Computed values

Ni<sub>2</sub>Ga<sub>2</sub>Pb in P-3m1 by GGA-PBEsol -> elastic constant C<sub>33</sub> 232.4 GPa, elastic constant C<sub>44</sub> 38.74 GPa, Poisson's ratio from the Hill-averaged bulk and shear moduli 0.378, aggregate compressional wave velocity V<sub>P</sub> 3.918 km/s, transverse wave speed c<sub>T</sub> in a polycrystalline solid 1.736 km/s, Debye temperature from elastic constants 231.6 K
TiMoSSe3 in P3m1 by rVV10 -> elastic constant C<sub>33</sub> 50.18 GPa, elastic constant C<sub>44</sub> 7.74 GPa, Poisson's ratio from the Hill-averaged bulk and shear moduli 0.291
BaCu<sub>3</sub>B<sub>2</sub> in P6/mmm by GGA-PBEsol -> elastic constant C<sub>33</sub> 241.1 GPa, elastic constant C<sub>44</sub> 72.28 GPa, direction-averaged Drude plasma frequency 4.625 eV, in-plane Drude plasma frequency 4.533 eV, intraband plasma energy for polarisation parallel to the c axis 4.802 eV, mean ρ<sub>0</sub> × λ over crystal directions 13.21 10⁻¹⁶ Ω m²
YScSn in P4/nmm by GGA-PBEsol -> elastic constant C<sub>33</sub> 160.2 GPa, elastic constant C<sub>44</sub> 37.15 GPa, direction-averaged Drude plasma frequency 2.266 eV, in-plane Drude plasma frequency 2.318 eV, intraband plasma energy for polarisation parallel to the c axis 2.156 eV, mean ρ<sub>0</sub> × λ over crystal directions 23.67 10⁻¹⁶ Ω m²
Ti<sub>6</sub>Ga<sub>2</sub>C in P-62m by GGA-PBEsol -> elastic constant C<sub>33</sub> 252.0 GPa, elastic constant C<sub>44</sub> 118.1 GPa, Poisson's ratio from the Hill-averaged bulk and shear moduli 0.230, aggregate compressional wave velocity V<sub>P</sub> 7.100 km/s, transverse wave speed c<sub>T</sub> in a polycrystalline solid 4.204 km/s, Debye temperature from elastic constants 569.5 K
LaCoH<sub>6</sub> in R-3m by DFT-LDA -> elastic constant C<sub>33</sub> 125.9 GPa, elastic constant C<sub>44</sub> 48.58 GPa, Poisson's ratio from the Hill-averaged bulk and shear moduli 0.232, aggregate compressional wave velocity V<sub>P</sub> 5.325 km/s, transverse wave speed c<sub>T</sub> in a polycrystalline solid 3.146 km/s, Debye temperature from elastic constants 522.2 K
Sc2P in P4/nmm by GGA-PBEsol -> elastic constant C<sub>33</sub> 244.3 GPa, elastic constant C<sub>44</sub> 69.43 GPa, direction-averaged Drude plasma frequency 3.160 eV, in-plane Drude plasma frequency 3.740 eV, intraband plasma energy for polarisation parallel to the c axis 1.409 eV, mean ρ<sub>0</sub> × λ over crystal directions 15.65 10⁻¹⁶ Ω m²
CdNbPt<sub>2</sub> in P4/mmm by DFT-LDA -> elastic constant C<sub>33</sub> 306.0 GPa, elastic constant C<sub>44</sub> 96.14 GPa, Poisson's ratio from the Hill-averaged bulk and shear moduli 0.319, aggregate compressional wave velocity V<sub>P</sub> 4.606 km/s, transverse wave speed c<sub>T</sub> in a polycrystalline solid 2.374 km/s, Debye temperature from elastic constants 314.7 K